DFT results

Compound & Space group & System & Functional & Remark & Result \\
\hline
gas-phase ion-pair formation e⁻ + VCl3(NEt2) → VCl2(NEt2)⁺ + Cl⁻ + e⁻ & - & - & B2GP-PLYP-D3(BJ)//ωB97X-D3(BJ) & not checked against measurements; spin-contaminated; an electronic state is unsure & thermochemical threshold energy at 0 K 7.73 eV \\
monolayer SnSSe on monolayer SnSe2, Se-Sn-S from the bottom, in AbC AbC stacking & - & atomic planes listed from the bottom, A/B/C for anions, layers strained to share one in-plane unit cell & optB86b-vdW & not checked against measurements & electrostatic potential step (vacuum above minus below) -335.4 mV; interlayer shear mode of rigid layers 18.8 cm-1; interlayer breathing mode of rigid layers 27.6 cm-1 \\
TaN & P-6m2 & free-standing 3.03 nm thick (0001) film, 21 atomic layers, both faces Ta-terminated, 300 K, current along [1-100] & r²SCAN & not checked against measurements; magnetic here, unlike the bulk, perhaps spuriously; functionals differ widely on its moments; another spin state competes & ballistic conductance per width (Fermi level shifted by -0.2 eV) 10.9 G₀/nm; ballistic conductance per width (Fermi level shifted by -0.1 eV) 8.89 G₀/nm; ballistic conductance per width (Fermi level shifted by +0.1 eV) 6.30 G₀/nm; ballistic conductance per width (Fermi level shifted by +0.2 eV) 5.96 G₀/nm \\
V_O in a-In-Sn-O (In:Sn = 1:1) & - & site-averaged, E_F at the CBM, relative to ½O2 & HSE06 & a learned potential made the glass; not checked against measurements; some of its traps are shallow in r2SCAN, and may ionise in a larger cell & formation energy (charge 0) 2.98 eV \\
the first transition state in the aqueous cleavage of the Nb-O bond of NbO(OH)2-ONbO(OH)2 (a cluster model of Nb2O5) by HCl & - & 3 further explicit waters, etchant at 1 mol/L, its parts already together, a path on which the metal first binds the new group; at this point: Nb-Cl forms & ωB97M-V/SMD//B3LYP-D4 & - & Nb-O Wiberg bond order (bond to the leaving group) 0.68; Nb-Cl Wiberg bond order (forming bond) 0.08 \\
substitutionally Ge-doped Zn2SnO4 (P4122) (12.5% of Sn sites, 1.5×10²¹ cm⁻³) & - & periodically repeated neutral dopants, lattice constants fixed at the undoped r2SCAN values, no SOC & HSE06 on r²SCAN geometries & not checked against measurements & shift of the valence band edge on doping (aligned at the host's cores) 0.015 eV; spectral weight kept by the valence band edge 98 %; share of the valence band edge on Ge 0.0 %; shift of the conduction band edge on doping (aligned at the host's cores) -0.010 eV; spectral weight kept by the conduction band edge 100 %; share of the conduction band edge on Ge 2.9 % \\
antimony telluride & - & Te recoil, quintuple-layer tetradymite, 6 bonded Sb, 140 atoms at 0 K with the r2SCAN+rVV10 lattice, PKA direction roughly 3° from [0001], 48° from pointing at a bonded neighbour, its line passing 2.4 Å from the Sb atom 2.1 Å ahead & r²SCAN molecular dynamics & not checked against measurements; from the kinematics of one head-on collision with a free atom & minimum Xe ion energy to give the threshold recoil (for any lasting damage) 10.4 eV; minimum electron energy to give the threshold recoil (for any lasting damage) 427 keV \\
SiH(CH3)3(ad) on a Ru(0001) slab preloaded with 2.5 acac ligands per nm² & - & 1.59 nm² cell, acac: acetylacetonate & rev-vdW-DF2 & this method missed its lab check on clean surfaces; it may split as it lands; the clean surface's cell may differ in width & change in adsorption energy from the clean surface (positive if weaker) -0.03 eV \\
4H-silicon carbide & P63mc & substitutional Be impurity at the Si site neighboring a substitutional Sc impurity at the Si site, ground-state structure at each charge state q & HSE06 & not checked against measurements & lowest principal value of the elastic dipole (positive if it expands the crystal) (charge -2, Fermi level at the valence band top) 8.0 eV; middle principal value of the elastic dipole (positive if it expands the crystal) (charge -2, Fermi level at the valence band top) 12.6 eV; highest principal value of the elastic dipole (positive if it expands the crystal) (charge -2, Fermi level at the valence band top) 13.3 eV \\
Si(100)(2×1) with H–Si–Si–H dimers after replacement of H by I to a coverage of 6.8 × 10¹⁴ atoms/cm² & - & recoil ejection of SiI from the surface, SiI with 3 Si-Si bonds to the surface given 27.43 eV of translational energy straight out along the normal, its Si starting 2.45 Å under the highest atom, single run in a 1.18 nm² cell at 0 K & r²SCAN molecular dynamics & - & angle of its flight from the normal (as the Si comes clear) 17 degrees; kinetic energy of its lateral motion (as the Si comes clear) 0.21 eV; kinetic energy of the slab (as the Si comes clear) 0.87 eV; largest displacement in the slab (as the Si comes clear) 0.53 Å \\
Hf0.75Zr0.25O2:Ge (6.25 cat%) in the monoclinic P21/c phase & - & zero external stress, random alloy modelled by one Hf23Zr7Ge2O64 SQS & r²SCAN+rVV10 & - & mean Born effective charge of Ge 4.42 e; mean Born effective charge of Hf 5.14 e; mean Born effective charge of Zr 5.24 e; mean Born effective charge of O -2.56 e \\
a-In–Ga–Zn–O with cation ratio In:Ga:Zn = 2:1:2 & - & O atom (of a hydroxyl; neighbours Zn at 2.03 Å (which has 4 O), In at 2.15 Å (6 O), In at 2.29 Å (6 O); H at 1.011 Å; 1.01 Å from the defect) at interstitial H (charge +1; as a hydroxyl; nearest metals In at 2.6 Å, Zn at 2.7 Å, In at 2.7 Å, Ga at 2.7 Å and In at 3.0 Å), convolved with a 1 eV broadening function, energies calibrated on the observed peak of ZnO & r²SCAN with half a core hole & not checked against measurements; a learned potential made the glass & peak cross-section of the O K-edge absorption (1st of 2 peaks) 0.85 Mb; peak cross-section of the O K-edge absorption (2nd of 2 peaks) 1.60 Mb \\
chlorinated monoclinic HfO2(-111), with 2.3 terminal Cl and 6.9 bridging Cl per nm² & - & recoil ejection of Cl from the surface, kick along the outward normal to the Cl atom, which has 3 Cl-Hf bonds to the surface and lies 0.47 Å below the highest atom, 1.31 nm² cell at 0 K & r²SCAN molecular dynamics & not checked against measurements & outward kinetic energy left to the Cl once it has escaped (estimated after a recoil of 6.363 eV) 0.49 eV; outward kinetic energy left to the Cl once it has escaped (estimated after a recoil of 7.36 eV) 1.45 eV \\
GeSe2 glass & - & one Xe atom & r²SCAN+rVV10 & not checked against measurements; a learned potential made the glass; in some cells counted from a lower form of the glass & solution energy at the lowest site (from the free gas, negative if bound, median over 5 cells) -0.17 eV; solution energy at the lowest site with zero-point energy (from the free gas, negative if bound, median over 5 cells) -0.16 eV \\
hydroxylated β-Ga2O3(010), with 5.8 terminal OH and 5.8 bridging OH per nm² & - & O atom (in C5H7O2; bonded to C; accepting 2 H bonds from O) of reacted acetylacetone (enol) (split into C5H7O2 (on Ga) and H (on O)), coverage 0.73 per nm² & r²SCAN ΔSCF on r²SCAN+rVV10 geometries & not checked against measurements; other products may be lower & core-level O 1s binding-energy shift (relative to O bonded to C in gaseous Hacac) -0.39 eV; initial-state part of the O 1s shift (relative to O bonded to C in gaseous Hacac) 0.80 eV; final-state (screening) part of the O 1s shift (relative to O bonded to C in gaseous Hacac) -1.19 eV \\
perovskite SrTiO3 with 4 Sr replaced by Ba and 4 Ti by Zr in a supercell of 8 formula units & - & one special quasirandom structure, stress-free, space group P1 & PBEsol & not checked against measurements & lowest zone-center optical phonon (40-atom cell, no LO-TO splitting) 58 cm-1; highest zone-center optical phonon (40-atom cell, no LO-TO splitting) 813 cm-1 \\
bare Ir(111) & - & ordered monolayer of the alkyne C6H10 (R-C≡CH → RCC* + ½ H2, R = butyl), 5.24 molecules per nm², 1 per cell & BEEF-vdW on rev-vdW-DF2 geometries & not checked against measurements & work function of the uncoated surface 5.72 eV \\
a-Ga-Zn-O (cation ratio Ga:Zn = 2:1) & - & O atom (bonded to 2 Ga and 1 Zn at 1.85 to 2.00 Å) (the lower in coupling of 2 such), defect-free, melt-quenched sample 8 & LAK on r²SCAN geometries & such values missed their lab check; a learned potential made the glass; the sign means little, as η is near 1 & quadrupole coupling C_Q of ¹⁷O -4.75 MHz \\
interstitial H near the interface of SiO2 on relaxed Si0.75Ge0.25(001) & - & 8.6 Å into the Si0.75Ge0.25 from interface 1, bonded to 2 Si at charge +1, bonded to 1 Si at charge -1, Fermi level at the VBM of Si0.75Ge0.25, against H2 molecules & HISS & one site in one model; not checked against measurements & formation energy (charge +1) 0.85 eV; formation energy (charge 0) 1.83 eV \\
cubic Y2O3 & Ia-3 & Sb on Y's site, charge +1, spin 1/2, on the Y site with 6 O at a mean 2.28 Å, about C3 symmetry, nucleus: Sb with 6 O at 2.12 to 2.22 Å, part of the defect and with the most spin & r²SCAN on HSE06 geometries & this charge is never the stable one; the isotropic part lacks core polarization; in a test radical the isotropic part was over 25% off the all-electron value & isotropic ¹²¹Sb hyperfine coupling a 15531 MHz; axial ¹²¹Sb hyperfine coupling b (A∥ = a + 2b) 23.2 MHz \\
bare zinc-blende ZnS(110) & - & etch step NF3(g) → F (on 1 Zn) + NF2 (on 1 S) (NF3 breaking its N-F bond), 1.22 nm² surface cell & r²SCAN+rVV10 & - & Bader charge of the reacting Zn atom at the transition state 1.06 e; Bader charge of the reacting N atom at the transition state 0.78 e; Bader charge of the reacting F atom at the transition state -0.52 e \\
gaseous AlC12H33OSi3 in the saturated vapor over solid Al2(C4H11OSi)2(CH2SiMe3)4 (C4H11OSi has SMILES C[Si](C)(C)C[O-], CH2SiMe3 has SMILES C[Si](C)(C)[CH2-]) & - & molecular crystal, SG P-1, 2 f.u./primitive cell, hypothetical packing modeled on the Ga analog & rev-vdW-DF2 & this method missed its lab check on differences between like compounds; melting and decomposition are ignored; this method overstates metal-organics' vapor pressures, on average over tenfold; this functional's sublimation energies depend on the pseudopotentials & mole fraction (at the temperature where the vapor pressure is 1 Torr) 6e-05 \\
alpha-quartz SiO2(0001) bearing 9.7 geminal silanol groups per square nanometer & - & Si atom (in Cl5Si2; bonded to 2 Cl and Si, and to O of the surface) of the adsorbed product of the step O-H* + Si2Cl6 → O-Si(SiCl3)Cl2* + HCl (SiCl3 = trichlorosilyl), surface concentration Γ = 0.70 nm⁻² & PBEsol ΔSCF on r²SCAN+rVV10 geometries & its lab check passed, but had no case like this; the product may have lower forms & core-level Si 2p3/2 binding energy (from the vacuum level of the adsorbate-free surface, calibrated to one measured line) 108.40 eV; core-level Si 2p3/2 binding-energy shift (relative to the substrate's own line) -0.04 eV \\
amorphous InGaZnO4 (cooled at 270 K/ps) & - & Ga atom (neighbours O at 1.88, 1.88, 1.94, 1.96 and 2.10 Å; nearest metal Zn at 2.73 Å; 2.7 Å from the defect) at interstitial H (charge +1; as a hydroxyl; nearest metals Zn at 2.3 Å, Zn at 2.5 Å, Ga at 2.7 Å, Ga at 3.0 Å and In at 3.0 Å) & r²SCAN & not checked against measurements; a learned potential made the glass; without the cell's charged background, about 0.2 eV higher per unit of positive charge; with the core hole its sign may differ & initial-state Ga 1s binding-energy shift (relative to its element's mean in the defect-free film) 0.57 eV; initial-state Ga 1s binding-energy shift (relative to the same atom without the defect) 0.53 eV \\